{"formula": "Ag2CdIn", "sg": "Pmm2, no. 25", "xc": "DFT-LDA", "DOS within ~0.2 eV of EF [states/eV per atom]": 0.273, "mean Fermi speed [10⁵ m/s]": 11.31}